Calculated properties

Tl$_2$Ti$_7$Cr$_2$O$_{19}$ (C2/m) was studied in PBE+U, where its largest on-site spin moment equals 2.860 μ_B.
VSe (Cmcm) (+3% biaxial strain in the (001) plane) was studied in PBEsol, where its largest on-site spin moment equals 1.988 μ_B, its strain-induced change in total energy equals 7.633 meV/atom and its half-trace of the in-plane stress tensor (compression negative) equals 2.385 GPa.